the gas-phase reaction SiCl(CH3)3 + Si(OCH3)(OSiH3)3 → Si(CH3)3(OSi(OSiH3)3) + CH3Cl, second reactant: a molecular model of a methoxy group; surface modeled: silica | transition-state theory with Eckart tunneling on PBE0-D3(BJ)//ωB97X-D3(BJ) (remark: not checked against measurements; one step's saddle wasn't found in DFT) | log₁₀[k∞(100 °C)/(cm³ molec⁻¹ s⁻¹)]: -49.6 | log₁₀[k∞(200 °C)/(cm³ molec⁻¹ s⁻¹)]: -42.6 | log₁₀[k∞(300 °C)/(cm³ molec⁻¹ s⁻¹)]: -37.9 | log₁₀[k∞(400 °C)/(cm³ molec⁻¹ s⁻¹)]: -34.6
a-In-Zn-O (cation ratio In:Zn = 1:3), H atom (neighbours Zn at 1.78 Å (which has 3 O), In at 1.90 Å (4 O); nearest O at 2.74 and 2.75 Å) at an O vacancy holding one H (charge +1; as H on metal; the missing O was bonded to 1 In and 3 Zn; nearest metals In at 1.9 Å, Zn at 2.0 Å, Zn at 2.0 Å, Zn at 2.3 Å and Zn at 3.4 Å) | HSE06 on r2SCAN geometries (remark: such values missed their lab check, which had only other elements; a learned potential made the glass; includes a lasting rearrangement of the glass) | ²H quadrupolar coupling constant (C_Q): 0.060 MHz | quadrupolar asymmetry: 0.20
amorphous InGaZnO4, O atom (bonded to 3 In and 1 Ga at 2.07 to 2.27 Å), defect-free, quenched sample 8 | r2SCAN with semicore states (remark: such values missed their lab check; a learned potential made the glass) | C_Q (e²qQ/h) of ¹⁷O: -2.27 MHz
yttrium monosilicide in Cmcm, orthorhombic, 0.2 at.% excess Si | r2SCAN + dilute-defect thermodynamics (remark: this method missed its lab check on diffusion in compounds) | Ea^eff (V_Y, a axis, 300 °C), formation + migration: 2.87 eV | Q_eff ∥ a (300 °C, Y antisite-vacancy pair, formation + migration): 12.84 eV | effective activation energy for Y interstitial-mediated diffusion along the a axis at 300 °C (formation + migration): 8.74 eV
YAl3N4 in Cm, monoclinic, Co(Al) center, an ordered alloy, on the 2a site with 4 N neighbours at a mean 1.96 Å | r2SCAN with HSE06 band edges (remark: such peaks were too low in GaN; this method missed its lab check on levels) | vertical emission energy for radiative electron capture by the 0 state: 1.35 eV
enol-Hacac adsorbed on clean Cu2O(111), coverage 0.81 per nm², intact | RPBE-D3//r2SCAN+rVV10 | E_ads (negative for stable adsorption): -1.33 eV
clean Si-Co-Si trilayer-terminated CoSi2(111), C atom (bonded to 3 H and N; one of 4 alike) of intact adsorbed SiMe2(NMe2)2, coverage 0.91 per nm² | RPBE ΔSCF on r2SCAN+rVV10 geometries (remark: its lab check passed, but had no case like this; the hole is probably overscreened in this small cell) | C 1s BE (vs. EF, one-point calibration to experiment): 285.88 eV
corundum (alumina), Cd(Al) center, charge -1 | DFT (r2SCAN) | Cd–O distance to the 3 nearest O neighbors: 2.06 Å | Cd–O bond-stretching force constant (3 nearest O neighbours): 13.2 eV/Å² | Cd–O distance (4th to 6th nearest O atoms): 2.32 Å | Cd–O stretching force constant for the 4th to 6th nearest O atoms: 3.5 eV/Å²